orthorhombic Hf0.5Zr0.5O2(100) on amorphous SiO2, O vacancy (charge +2; 1.9 Å into the amorphous SiO2 from the interface; nearest its centre are O at 1.1 Å, Si at 1.7 Å and O at 2.3 Å) in a stack by PBEsol on HSE06 geometries (remark: atoms' shifts narrowly missed their lab check; one small model of the interface; the alloy is an ordered stand-in; includes a wider rearrangement of the stack; atoms move off their sites; the defect has rebonded away from its first site) -> initial-state O 1s XPS shift produced by the defect at a single atomic site 1.1 Å from its center -0.93 eV, initial-state Si 2p XPS shift produced by the defect at a single atomic site 1.7 Å from its center -0.28 eV, initial-state O 1s XPS shift produced by the defect at a single atomic site 2.3 Å from its center -0.39 eV, initial-state O 1s core-electron binding energy shift (ΔCEBE) induced by the defect on one atom lying 2.6 Å from its centre, the lower in value of 2 classes at that radius 0.29 eV, defect-induced O 1s core-level binding energy shift (initial-state approximation, single atom at 2.6 Å from the defect centre, higher-valued of 2 groups there) 0.44 eV, initial-state Si 2p XPS shift produced by the defect at a single atomic site 2.6 Å from its center 0.08 eV